Calculated properties

crystal  case  method  remark  result
decomposition of SiH2CH3* into SiHCH3* and H* over the Mo/Si-terminated (110) facet of MoSi2 in its tetragonal phase  -  rev-vdW-DF2  not checked against measurements  ΔE_rxn (species adsorbed separately) -0.30 eV
bare GaN(10-10)  surface Ga atom (bonded to 3 N, and to P of the adsorbate; 0.1 Å below the adsorbate-free surface's top heavy atom) beside intact adsorbed PH3, coverage 1.01 per nm²  PBEsol ΔSCF on r2SCAN+rVV10 geometries  its lab check passed, but had no case like this  ΔE_B(Ga 2p3/2) relative to the substrate line 0.39 eV
gaseous Ni(iPr-amd)  name: (N,N'-diisopropylacetamidinato)nickel  G0W0@ωB97X-D3(BJ)//ωB97X-D3(BJ)  not checked against measurements  binding energy of occupied level 7 counted down from the HOMO, degenerate levels counted once 7.8 eV; binding energy of occupied level 8 counted down from the HOMO, degenerate levels counted once 8.0 eV; binding energy of occupied level 9 counted down from the HOMO, degenerate levels counted once 8.4 eV; binding energy of occupied level 10 counted down from the HOMO, degenerate levels counted once 8.6 eV; binding energy of occupied level 11 counted down from the HOMO, degenerate levels counted once 9.8 eV; binding energy of occupied level 12 counted down from the HOMO, degenerate levels counted once 9.9 eV
Si(100)-(2×1), with one Br on each dimer atom  one impact of a neutral 50 eV Ar atom, incident along the normal, aimed at a point 0.1 Å from the highest Si atom, on a line that passes 0.77 Å from Br 2.1 Å above the top and 0.10 Å from Si at the top, slab at 0 K, at the moment of the greatest force on the projectile  r2SCAN+rVV10 on r2SCAN geometries  not checked against measurements; one trajectory, not a mean  potential energy relative to the slab at rest and the projectile at infinity 25.64 eV